DFT results

hcp Cd(10-10) slab, 12.7 Å slab
functional: r2SCAN+rVV10
workfunction: 4.2 eV
observed: Cd (P63/mmc): work function = 4 eV (photoelectric)